DFT results

Within RPBE, diffusion of the Ti vacancy along the coincidence interface of C54 TiSi2(001) with Si-terminated 3C-SiC(111) (matched at 3:7 surface cells, rotated by 10.7°, SiC strained by 1.6% and 1%, with a the shortest axis and c the longest) (remark: the same calculation in r2SCAN missed its lab check; an idealized interface) is found to have a segregation energy from the same defect in bulk TiSi2 (negative if bound) of -1.89 eV.

Within RPBE, diffusion of O on interstitial sites along the (101) twin boundary in TiSi2 of C54 type (axes ordered a < b < c) (remark: not checked against measurements) is found to have a segregation energy from the same defect in bulk TiSi2 (negative if bound) of -0.40 eV.